Computed values

Calculations on the (10-10) surface of HfZr2 [P6/mmm] (8.6 Å film) with DFT-HSE06 yield a work function of 3.17 eV.
With DFT-HSE06, we obtain for the (100) surface of Ag2GaBO4 [I-4] (7.3 Å film) a mean distance to the nearest neighbour of 1.696 Å, a distance between the film's outermost nuclei of 7.483 Å and a shortest distance between two atoms of 1.432 Å.
With r²SCAN+D3(BJ), we obtain for ThNAt [P4/nmm, no. 129] a formation energy of -2.07 eV/atom.
Calculations on the (11-20) surface of CsBiSTe [R3m] (6.5 Å film) with DFT-HSE06 yield an electron affinity of 3.20 eV.